Within PBEsol on HSE06 geometries, a Ba–Cu defect pair (Ba_Hf–Cuᵢ) in monoclinic hafnium oxide (charge +1, spin 1, about C1 symmetry, nucleus: Ba with 8 O at 2.38 to 3.25 Å, part of the defect, 3.16 Å from the atom with the most spin) (remark: the isotropic part lacks core polarization) is found to have an isotropic ¹³⁷Ba hyperfine coupling a of 40.0 MHz and an axial ¹³⁷Ba hyperfine coupling b (A∥ = a + 2b) of 17.4 MHz.